formula & space group & functional & phonon ω$_{max}$ (r2SCAN+vdW) [cm-1] & r2SCAN+vdW most imaginary phonon frequency (negative, or 0 if there are no imaginary modes) [cm-1] & lowest Γ-point optical phonon wavenumber from vdW-corrected r2SCAN (negative values denote imaginary modes) [cm-1] & octahedral tilt mode frequency (dispersion-corrected r2SCAN, negative if imaginary) [cm-1] \\
\hline
Cs$_{2}$LiScI$_{6}$ & Fm$\bar{3}$m & r2SCAN+rVV10, harmonic & 235 & 0 & 4 & 3.6 \\